{"compound": "zinc-blende AlAs", "space_group": "F-43m", "system": "start: r²SCAN, carriers: holes", "method": "G₀W₀@r2SCAN, with spin-orbit coupling where it matters, averaged at 300 K, over all directions", "average effective mass of holes in one-shot GW [m₀]": 0.58}
{"compound": "ZrSeS2", "space_group": "P21/m", "system": "start: r²SCAN, carriers: holes", "method": "G₀W₀@r2SCAN, with spin-orbit coupling where it matters, averaged at 300 K", "average effective mass of holes in one-shot GW [m₀]": 0.50}
{"compound": "Er2TeS2", "space_group": "Immm", "system": "start: r²SCAN, carriers: holes", "method": "G₀W₀@r2SCAN, with spin-orbit coupling where it matters, averaged at 300 K", "remark": "without spin-orbit coupling", "average effective mass of holes in one-shot GW [m₀]": 0.43}